Compound; System; Theory; Remark; Result
gas-phase reaction PMe2(NHMe) → PMe2 + NHMe; -; a collision-limit estimate on ωB97M(2)//PBE0-D3(BJ); not checked against measurements; "log10 of an upper bound on the high-pressure rate constant in s⁻¹ at 200 °C -16.3; log10 of an upper bound on the high-pressure rate constant in s⁻¹ at 300 °C -10.2; log10 of an upper bound on the high-pressure rate constant in s⁻¹ at 400 °C -5.9"
gas-phase reaction MoO2Cl2(OMe2) → MoO2Cl2 + Me2O; -; a collision-limit estimate on CCSD(T)//PBE0-D3(BJ); not checked against measurements; log10 of an upper bound on the high-pressure rate constant in s⁻¹ at 200 °C 12.3
gas-phase reaction InH2(OH) → InH2 + OH; -; a collision-limit estimate on ωB97M(2)//PBE0-D3(BJ); not checked against measurements; "log10 of an upper bound on the high-pressure rate constant in s⁻¹ at 200 °C -26.0; log10 of an upper bound on the high-pressure rate constant in s⁻¹ at 300 °C -18.5; log10 of an upper bound on the high-pressure rate constant in s⁻¹ at 400 °C -13.2"
gas-phase reaction Ge(SiH3)4 → Ge(SiH3)3 + SiH3; -; a collision-limit estimate on r2SCAN-D4//PBE0-D3(BJ); not checked against measurements; "log10 of an upper bound on the high-pressure rate constant in s⁻¹ at 200 °C -10.7; log10 of an upper bound on the high-pressure rate constant in s⁻¹ at 300 °C -5.5; log10 of an upper bound on the high-pressure rate constant in s⁻¹ at 400 °C -1.9"
gas-phase reaction TeFCl → TeCl + F; -; a collision-limit estimate on CCSD(T)//PBE0-D3(BJ); "not checked against measurements; spin-orbit coupling is treated only roughly"; "log10 of an upper bound on the high-pressure rate constant in s⁻¹ at 200 °C -21.2; log10 of an upper bound on the high-pressure rate constant in s⁻¹ at 300 °C -14.8; log10 of an upper bound on the high-pressure rate constant in s⁻¹ at 400 °C -10.2"
the gas-phase reaction Hf(SiH3)(OMe)3 → Hf(OMe)3 + SiH3; -; a collision-limit estimate on CCSD(T)//PBE0-D3(BJ); not checked against measurements; "log10 of an upper bound on the high-pressure rate constant in s⁻¹ at 200 °C -11.3; log10 of an upper bound on the high-pressure rate constant in s⁻¹ at 300 °C -5.9; log10 of an upper bound on the high-pressure rate constant in s⁻¹ at 400 °C -2.1"
the gas-phase reaction InMe2(hfac) → InMe2 + hfac; hfac: hexafluoroacetylacetonato; a collision-limit estimate on PBE0-D3(BJ); not checked against measurements; "log10 of an upper bound on the high-pressure rate constant in s⁻¹ at 200 °C -26.0; log10 of an upper bound on the high-pressure rate constant in s⁻¹ at 300 °C -17.9; log10 of an upper bound on the high-pressure rate constant in s⁻¹ at 400 °C -12.2"
gas-phase reaction Os(CO)3 → Os(CO)2 + CO; -; a collision-limit estimate on ωB97M(2)//PBE0-D3(BJ); "not checked against measurements; spin-orbit coupling is treated only roughly; a ground state's spin is unsure"; "log10 of an upper bound on the high-pressure rate constant in s⁻¹ at 200 °C -6.6; log10 of an upper bound on the high-pressure rate constant in s⁻¹ at 300 °C -2.6; log10 of an upper bound on the high-pressure rate constant in s⁻¹ at 400 °C 0.3"
gas-phase reaction ZrEt4 → ZrEt3 + Et; -; a collision-limit estimate on ωB97M-V//PBE0-D3(BJ); not checked against measurements; "log10 of an upper bound on the high-pressure rate constant in s⁻¹ at 200 °C -12.6; log10 of an upper bound on the high-pressure rate constant in s⁻¹ at 300 °C -7.0; log10 of an upper bound on the high-pressure rate constant in s⁻¹ at 400 °C -3.1"
gas-phase reaction GaCl2(OtBu) → GaCl(OtBu) + Cl; -; a collision-limit estimate on PBE0-D3(BJ); not checked against measurements; "log10 of an upper bound on the high-pressure rate constant in s⁻¹ at 200 °C -27.2; log10 of an upper bound on the high-pressure rate constant in s⁻¹ at 300 °C -19.5; log10 of an upper bound on the high-pressure rate constant in s⁻¹ at 400 °C -14.1"
gas-phase reaction BMe2(NH2) → BMe(NH2) + Me; -; a collision-limit estimate on CCSD(T)//PBE0-D3(BJ); not checked against measurements; "log10 of an upper bound on the high-pressure rate constant in s⁻¹ at 200 °C -28.7; log10 of an upper bound on the high-pressure rate constant in s⁻¹ at 300 °C -20.4; log10 of an upper bound on the high-pressure rate constant in s⁻¹ at 400 °C -14.6"
gas-phase reaction S(OH)2 → S(OH) + OH; -; a collision-limit estimate on ωB97M-V//PBE0-D3(BJ); not checked against measurements; "log10 of an upper bound on the high-pressure rate constant in s⁻¹ at 200 °C -16.4; log10 of an upper bound on the high-pressure rate constant in s⁻¹ at 300 °C -10.4; log10 of an upper bound on the high-pressure rate constant in s⁻¹ at 400 °C -6.2"
gas-phase reaction CrI → Cr + I; -; a collision-limit estimate on PBE0-D3(BJ); not checked against measurements; "log10 of an upper bound on the high-pressure rate constant in s⁻¹ at 200 °C -13.3; log10 of an upper bound on the high-pressure rate constant in s⁻¹ at 300 °C -8.5; log10 of an upper bound on the high-pressure rate constant in s⁻¹ at 400 °C -5.2"
gas-phase reaction InCl2(NH2) → InCl(NH2) + Cl; -; a collision-limit estimate on CCSD(T)//PBE0-D3(BJ); not checked against measurements; "log10 of an upper bound on the high-pressure rate constant in s⁻¹ at 200 °C -23.8; log10 of an upper bound on the high-pressure rate constant in s⁻¹ at 300 °C -16.7; log10 of an upper bound on the high-pressure rate constant in s⁻¹ at 400 °C -11.7"
gas-phase reaction CoCp(CO)(SMe2) → CoCp(CO) + Me2S; -; a collision-limit estimate on CCSD(T)//PBE0-D3(BJ); "not checked against measurements; a ground state's spin is unsure; a large T1 diagnostic"; "log10 of an upper bound on the high-pressure rate constant in s⁻¹ at 200 °C 6.6; log10 of an upper bound on the high-pressure rate constant in s⁻¹ at 300 °C 8.9; log10 of an upper bound on the high-pressure rate constant in s⁻¹ at 400 °C 10.5"
gas-phase reaction [Bi(OiPr)3]2 → 2 Bi(OiPr)3; -; a collision-limit estimate on ωB97M(2)//PBE0-D3(BJ); not checked against measurements; "log10 of an upper bound on the high-pressure rate constant in s⁻¹ at 200 °C 10.8; log10 of an upper bound on the high-pressure rate constant in s⁻¹ at 300 °C 12.4"
gas-phase reaction FeCp(SiH3)(CO)2 → Fe(SiH3)(CO)2 + Cp; -; a collision-limit estimate on ωB97M-V//PBE0-D3(BJ); "not checked against measurements; unsure, as CCSD(T) disagrees; a ground state's spin is unsure"; "log10 of an upper bound on the high-pressure rate constant in s⁻¹ at 200 °C -24.2; log10 of an upper bound on the high-pressure rate constant in s⁻¹ at 300 °C -16.2; log10 of an upper bound on the high-pressure rate constant in s⁻¹ at 400 °C -10.7"
gas-phase reaction Sc(iBu)Cl2 → ScCl2 + iBu; -; a collision-limit estimate on ωB97M-V//PBE0-D3(BJ); not checked against measurements; "log10 of an upper bound on the high-pressure rate constant in s⁻¹ at 200 °C -11.6; log10 of an upper bound on the high-pressure rate constant in s⁻¹ at 300 °C -6.1; log10 of an upper bound on the high-pressure rate constant in s⁻¹ at 400 °C -2.3"
gas-phase reaction FeCpI(CO)2 → FeCpI(CO) + CO; -; a collision-limit estimate on ωB97M-V//PBE0-D3(BJ); "not checked against measurements; unsure, as CCSD(T) disagrees; a ground state's spin is unsure"; "log10 of an upper bound on the high-pressure rate constant in s⁻¹ at 200 °C 8.9; log10 of an upper bound on the high-pressure rate constant in s⁻¹ at 300 °C 10.7; log10 of an upper bound on the high-pressure rate constant in s⁻¹ at 400 °C 11.9"
gas-phase reaction GeH2Me2 → GeH2Me + Me; -; a collision-limit estimate on r2SCAN-D4//PBE0-D3(BJ); not checked against measurements; "log10 of an upper bound on the high-pressure rate constant in s⁻¹ at 200 °C -15.1; log10 of an upper bound on the high-pressure rate constant in s⁻¹ at 300 °C -9.2; log10 of an upper bound on the high-pressure rate constant in s⁻¹ at 400 °C -5.1"
gas-phase reaction NbF4Br → NbF4 + Br; -; a collision-limit estimate on r2SCAN-D4//PBE0-D3(BJ); not checked against measurements; "log10 of an upper bound on the high-pressure rate constant in s⁻¹ at 200 °C -17.4; log10 of an upper bound on the high-pressure rate constant in s⁻¹ at 300 °C -11.4; log10 of an upper bound on the high-pressure rate constant in s⁻¹ at 400 °C -7.2"
gas-phase reaction ZrCl3Br → ZrCl2Br + Cl; -; a collision-limit estimate on ωB97M(2)//PBE0-D3(BJ); not checked against measurements; "log10 of an upper bound on the high-pressure rate constant in s⁻¹ at 200 °C -34.9; log10 of an upper bound on the high-pressure rate constant in s⁻¹ at 300 °C -25.8; log10 of an upper bound on the high-pressure rate constant in s⁻¹ at 400 °C -19.4"
gas-phase reaction GeCl3(NHMe) → GeCl3 + NHMe; -; a collision-limit estimate on PBE0-D3(BJ); not checked against measurements; "log10 of an upper bound on the high-pressure rate constant in s⁻¹ at 200 °C -15.0; log10 of an upper bound on the high-pressure rate constant in s⁻¹ at 300 °C -9.1; log10 of an upper bound on the high-pressure rate constant in s⁻¹ at 400 °C -4.9"
the gas-phase reaction SiMe3(dmp) → SiMe3 + dmp; dmp: 3-dimethylaminopropyl; a collision-limit estimate on ωB97M(2)//PBE0-D3(BJ); not checked against measurements; "log10 of an upper bound on the high-pressure rate constant in s⁻¹ at 200 °C -21.6; log10 of an upper bound on the high-pressure rate constant in s⁻¹ at 300 °C -14.3; log10 of an upper bound on the high-pressure rate constant in s⁻¹ at 400 °C -9.1"